Calculated properties

## CrTi<sub>2</sub>TaC<sub>4</sub> in Cmmm, No. 65, uniaxial [001] strain of +2%, laterally clamped
GGA-PBE results
net magnetic moment: 0.00 μB/atom